CHfW(11$\bar{2}$0) [P3m1, no. 156] (7.7 Å film) was studied in DFT-PBEsol, where its surface energy equals 3.24 J/m2.
Within DFT (LDA), the (100) surface of Zr2SiGe [Pmn21] (7.6 Å film) (remark: doubtful: it includes the strain energy of another functional's geometry) is found to have a surface energy of 2.00 J/m2.
GeMoSi(110) [I4mm, no. 107] (9.2 Å film) was studied in PET-OMAD-S (machine-learned potential), where its surface energy equals 1.88 J/m2.
Within DFT (LDA), BiBrCdS$_2$(010) [C2/m, no. 12] (8.0 Å film) (remark: doubtful: it includes the strain energy of another functional's geometry) is found to have a surface energy of 0.48 J/m2.
Within rigid-ion Morse (force field), Mg$_5$O$_6$Zn(010) [Cmmm, no. 65] (12.7 Å film) is found to have a surface energy of 1.10 J/m2.
CN$_4$Zr$_5$(100) [C2/m, no. 12] (9.3 Å film) was studied in WC (remark: doubtful: it includes the strain energy of another functional's geometry), where its surface energy equals 3.00 J/m2.
Within DFT-PBEsol, CrB-type nickel monoboride(001) (5.9 Å film) is found to have a surface energy of 2.82 J/m2.
Within PET-OMAD-S (machine-learned potential), the (11-20) surface of AuGaSeTe [R3m] (4.3 Å film) is found to have a surface energy of 0.08 J/m2.
Within PET-MAD-S 1.6 (machine-learned potential), SSeSn$_2$(100) [Pmn2$_1$, no. 31] (4.1 Å film) is found to have a surface energy of 0.29 J/m2.
HfO$_4$W(100) [Pmmm, no. 47] (7.6 Å film) was studied in DFT-PBEsol, where its surface energy equals 1.60 J/m2.
Within MACE-MPA-0 (machine-learned potential), the (100) surface of TaMoN [P4/nmm] (7.7 Å film) is found to have a surface energy of 2.66 J/m2.
Within WC, the (110) surface of L10 NiFe [P4/mmm] (8.7 Å film) (remark: doubtful: it includes the strain energy of another functional's geometry) is found to have a surface energy of 2.76 J/m2.
wurtzite gallium mononitride(10$\bar{1}$0) (8.3 Å film) was studied in optB86b-vdW (remark: doubtful: it includes the strain energy of another functional's geometry), where its surface energy equals 1.92 J/m2.
As$_4$Ga$_3$In$_2$Sb(010) [Cm, no. 8] (4.2 Å film) was studied in PET-OMat-S (machine-learned potential), where its surface energy equals 0.38 J/m2.
Within SevenNet-l3i5 (machine-learned potential), HgSeTeZn(11$\bar{2}$0) [P3m1, no. 156] (8.6 Å film) is found to have a surface energy of 0.13 J/m2.
As$_3$K$_5$Sr$_2$(100) [I4/mmm, no. 139] (10.8 Å film) was studied in PET-OMat-S+D3(BJ) (machine-learned potential), where its surface energy equals 0.46 J/m2.
Within DFT (LDA), MoTi(100) [Cmmm, no. 65] (10.9 Å film) is found to have a surface energy of 2.87 J/m2.
A (110)-oriented surface of LuScP2 [P4/mmm] (8.2 Å film) was studied in AM05 (remark: doubtful: it includes the strain energy of another functional's geometry), where its surface energy equals 0.91 J/m2.
CdMg$_3$(111) [Pm$\bar{3}$m, no. 221] (7.5 Å film) was studied in DFT (r2SCAN) (remark: doubtful: it includes the strain energy of another functional's geometry), where its surface energy equals 0.57 J/m2.
Within DFT (LDA), LiNbO3-type zinc tin trioxide(11$\bar{2}$0) (8.0 Å film) (remark: doubtful: it includes the strain energy of another functional's geometry) is found to have a surface energy of 1.78 J/m2.
sodium bismuth tetrafluoride(11$\bar{2}$0) [R$\bar{3}$m, no. 166] (4.0 Å film) was studied in rSCAN (remark: doubtful: it includes the strain energy of another functional's geometry), where its surface energy equals 0.26 J/m2.
Within DFT-PBE, Ni$_3$Te$_2$(010) [P2$_1$/m, no. 11] (7.5 Å film) (remark: doubtful: it includes the strain energy of another functional's geometry) is found to have a surface energy of 0.90 J/m2.
Within PET-OMAD-S (machine-learned potential), AlAsGa$_3$P$_3$(11$\bar{2}$0) [R3m, no. 160] (5.8 Å film) is found to have a surface energy of 0.87 J/m2.
Si$_2$TiW(010) [P$\bar{6}$m2, no. 187] (5.9 Å film) was studied in DFT (LDA) (remark: doubtful: it includes the strain energy of another functional's geometry), where its surface energy equals 2.47 J/m2.
Within MACE-MPA-0 (machine-learned potential), the (110) surface of RuNiCu [I4mm] (9.1 Å film) is found to have a surface energy of 2.06 J/m2.
Within MACE-MPA-0 (machine-learned potential), CsCl-type TiZn(110) (8.8 Å film) is found to have a surface energy of 1.60 J/m2.
AlAs$_2$Sc(11$\bar{2}$0) [R$\bar{3}$m, no. 166] (3.8 Å film) was studied in DFT-PBE, where its surface energy equals 0.61 J/m2.
Within DFT-PBE, the (110) surface of sphalerite (zinc(II) sulfide) (7.6 Å film) (remark: doubtful: it includes the strain energy of another functional's geometry) is found to have a surface energy of 0.41 J/m2.
AsNbP(100) [C2/m, no. 12] (15.8 Å film) was studied in PET-OMAD-S (machine-learned potential), where its surface energy equals 2.20 J/m2.
Within r2SCAN+D3(BJ), trilithium arsenide(11$\bar{2}$0) [P6/mmm, no. 191] (11.3 Å film) (remark: doubtful: it includes the strain energy of another functional's geometry) is found to have a surface energy of 0.67 J/m2.
Within PET-MAD-S 1.6 (machine-learned potential), the (10-10) surface of Hg2SSe [P63mc] (7.5 Å film) is found to have a surface energy of 0.23 J/m2.
Within DFT-PBEsol, Al$_2$GaSb$_3$(11$\bar{2}$0) [P3m1, no. 156] (8.7 Å film) is found to have a surface energy of 0.59 J/m2.